First-principles data

- InGaZnO4 in a low-density amorphous state at 5.24 g/cm³, O atom (bonded to 2 In and 1 Ga; 1.78 Å from the defect) at interstitial H (charge +1; as a hydroxyl; nearest metals In at 2.6 Å, In at 2.6 Å, In at 2.9 Å, Ga at 3.1 Å and In at 3.1 Å): HSE06 on r2SCAN geometries (remark: such values missed their lab check; a learned potential made the glass) ¹⁷O quadrupolar coupling constant C_Q 3.74 MHz